DFT results

Calculations on N substituting for O (4-fold site) in Ca2ScMoO6 (space group C2/m) (16.7% N) with PBEsol yield a density of states within about 0.4 eV of the Fermi energy of 0.000 states/eV per atom, a total spin moment per cell of 0.000 Bohr magnetons and a highest spin moment of any atom of 0.000 Bohr magnetons.
Calculations on a neutral vacancy on the Fe sublattice (site 2 of 3) in Fe<sub>5</sub>NiB<sub>6</sub> (space group Amm2) (supercell size: 36 atoms) with HSE12 yield a density of states within about 0.4 eV of the Fermi energy of 0.192 states/eV per atom, a spin polarization ratio near the Fermi energy of -19.25 %, a total spin moment per cell of 30.72 Bohr magnetons and a highest spin moment of any atom of 2.537 Bohr magnetons.